{"formula": "CaAl2Se4", "sg": "Cccm", "xc": "r²SCAN+rVV10", "theoretical E_g [eV]": 3.5}
{"formula": "(100)-oriented MgNi3O4 surface", "sg": "Pm-3m", "case": "against: GaAs", "xc": "r²SCAN+U", "remark": "from the mean of two faces 0.4 eV apart", "semilocal ionization energy [eV]": 5.27, "semi-local DFT electron affinity (EA) [eV]": 1.74}
{"formula": "Sr4Nb3O10", "sg": "I4/mmm", "xc": "r2SCAN meta-GGA", "heat of formation [eV atom⁻¹]": -3.1}
{"formula": "Mg2SbN3", "sg": "Cmcm", "xc": "HSE06+D3", "heat of formation [eV atom⁻¹]": -0.5}